First-principles data

fully OH-covered Si-face 4H-SiC(0001) surface (one OH on each surface Si), band of the Si-O stretch of OH bonded to Si (the higher in wavenumber of 2 such; one mode per cell) at the reacting site before the step O-H* + MoO2Cl2 → O-MoO2Cl* + HCl, supercell cross-section 1.0 nm² / GGA-PBEsol (remark: an idealized termination) / average interatomic distance in the bonds that stretch 1.665 angstrom
rock salt GaN with Li on 8.33% of the cation sites and P on 8.33% of the cation sites, stress-free, one quasi-random Ga40Li4P4N48 cell / r2SCAN+rVV10 / volume per cation 18.92 Å³
NH2 adsorbed on Ir(111) with an O precoverage of 9.7 nm⁻², cell cross-section 1.03 nm^2 / rev-vdW-DF2 (remark: this method missed its lab check on clean surfaces; the layer rearranges into a higher form than its reference, and a lower one may exist; the search may have missed a lower arrangement of the layer) / E_f (vs. NH3(g), H2(g)) 0.34 eV / adsorption energy penalty vs. the clean surface (positive = weaker binding) 0.84 eV
the gas-phase protolysis Ta(CH3)3Cl2 + CH3OH → Ta(CH3O)(CH3)3Cl + HCl / CCSD(T)//ωB97X-D3(BJ) (remark: the same calculation in ωB97M-V missed its lab check on transition metals' reaction enthalpies) / ΔH_r(T = 298 K) -21.4 kJ mol⁻¹
shorted capacitor of polar (Pca21) Hf0.5Zr0.5O2 (001) on Ti-ended TiN(111) and under Ta-ended TaN(111), 8 cation planes thick, ordered alloy, rock-salt TiN and rock-salt TaN strained to fit the film, abrupt single-domain model, polarization counted from cubic fluorite, at the bottom electrode / PBEsol on r2SCAN+rVV10 geometries (remark: the same calculation in r2SCAN+rVV10 missed its lab check; an electrode reconstructed; includes any change in the interface's bonding) / change in electron barrier height on polarisation reversal (pointing away from the electrode minus towards it) 0.57 eV
HF2⁻-induced Si–Si cleavage of SiF3-SiH2F in water (cluster model for Si), 3 additional explicit water molecules, 1 M etchant, associative mechanism / LC-ωPBE-D3(BJ)/SMD//B3LYP-D4 (remark: this method missed its lab check) / ΔG‡ at 25 °C (maximum rise in G from the reactants or any prior minimum) 72.1 kJ mol⁻¹ / log₁₀(k_TST/s⁻¹) per bond (25 °C, [etchant] = 1 M) 0.2
clean (100) facet of TiN, ordered monolayer of the amine C4H11N (R-NH2 → RNH2*, R = butyl) / optB88-vdW on rev-vdW-DF2 geometries (remark: not checked against measurements; a small difference, which magnifies errors) / reaction energy per additional molecule as coverage goes from 3.20 to 3.74 nm⁻² (negative if favourable) -0.8 eV / reaction energy per additional molecule as coverage goes from 3.74 to 4.48 nm⁻² (negative if favourable) -1.1 eV
zinc-blende InP [#216], Ta-for-In substitution (TaIn), overall spin moment 0 μB when the defect charge is +2, 1 μB when it is +1 / DD-r2SCAN / ε(+2/+1) − E_v 0.57 eV / E_c − ε(+2/+1) 0.90 eV
SrTiO3 in the amorphous state, reaction Sr-O + NH3 → Sr-NH2 + H-O of one molecule with one Sr-O bond, at one 2.61 Å bond picked for a low product, with the attacked Sr bonded to 8 O, and the leaving O to 1 Ti and 3 Sr at angles of 87°, 104° and 159° to the bond, with the molecule beside it, before it reacts / r2SCAN+rVV10 (remark: a learned potential made the glass; other bonds change too) / d(Sr–O) between the attacked and leaving atoms 2.66 angstrom / Sr···N separation of the attacked centre and the guest molecule's N 2.93 angstrom / separation of the migrating hydrogen from the molecule-derived nitrogen 1.04 angstrom / d(O_leaving–H_transferred) 1.80 angstrom
MgO [Fm-3m], Li on Mg's site next to Li on Mg's site, charge 0, spin 1, about D2h symmetry, nucleus: Mg with 6 O at 2.07 to 2.12 Å, 2.12 Å from the atom with the most spin, mean of 4 alike / PBEsol on HSE06 geometries (remark: HSE06, which gave the structure, may spread the hole too far; not a gapped ground state in this method) / ²⁵Mg nuclear quadrupole coupling constant 0.75 MHz / local spin population from Voronoi analysis -0.004 electrons
Al3Sc [#221], randomly distributed Ni_Al substitutional defects, Al-site fraction 4%, overall site fraction 2.9/100 / GGA-PBEsol / r.m.s. atomic displacement √⟨u²⟩ relative to the lattice sites 0.06 angstrom / largest principal strain against the perfect crystal at equal volume, in any cell, uncertain by up to 2 points 0.3 %
SiO2 on (1-100) GaN, Ga atom (bonded to 3 N at 1.87 to 1.89 Å; 0.0 Å from the defect's centre; 1.0 Å into the GaN from the interface) at a Ga dangling bond (backed by three N) (charge +1; 1.0 Å into the GaN from the interface) in a stack / HSE06 ΔSCF (remark: atoms' shifts narrowly missed their lab check; one small model of the interface) / Ga 2p CLS vs. the same atom with the defect absent 2.09 eV
H2O adsorbed on Ru(0001) precovered with 5.9 C2H5 per nm², 1.02 nm² cell / RPBE//rev-vdW-DF2 (remark: the same calculation in rev-vdW-DF2 missed its lab check on clean surfaces) / ΔE_ads (negative for stable adsorption) 0.01 eV
diamond-cubic Ge [#227], pair made of substitutional Bi and substitutional Al (BiGe–AlGe), at the measured lattice, charge 0, C3v symmetry, local vibrational mode: the 2nd highest of 2, mainly a stretch of Bi-Al / r²SCAN / fractional contribution of the defect's aluminum atom to the kinetic energy of the mode 0.76 / fractional contribution to the mode kinetic energy from a Bi neighbour 2.67 Å away from the Al of the defect 0.05 / fraction of the mode's kinetic energy on a Ge atom 2.42 Å from the defect's Al atom (largest fraction among 3 such atoms) 0.04 / squared amplitude of the normalized mass-weighted eigenvector on a Ge atom 2.42 Å from the defect Al, 2nd largest of 3 such values 0.04 / mode KE fraction on one Ge at 2.42 Å from defect Al (3rd highest of 3 values) 0.04 / angle of the mode eigenvector to a ⟨111⟩ axis at the defect's aluminum atom 0 deg
TS1 (Al(NH2)2(NH3)-NHAl(NH2)2(NH3) + HF, Al–N cleavage, AlN cluster model, aq.), 3 further explicit waters, etchant at 1 mol/L, a path on which the metal first binds the new group; at this point: Al-F forms / ωB97M-V/SMD//B3LYP-D4 / Wiberg index of the scissile Al–N bond to the leaving group 0.45 / IAO partial charge of the central Al 1.39 e / IAO partial charge of the leaving nitrogen atom -1.00 e / WBI(Al–F, forming) 0.15
reaction Hf(CH3O)(MeCp)* → Hf(MeCp)* + CH3O* on Si-terminated HfSi(210) (axes b < c < a) / optB88-vdW//rev-vdW-DF2 (remark: this method puts whole depositions too far uphill) / ΔE_rxn (species adsorbed separately) 1.05 eV